r2SCAN+U predicts that monoclinic barium nickel iridium oxide Ba2NiIrO6 (space group C2/m) has a μ0M of 0.00 T.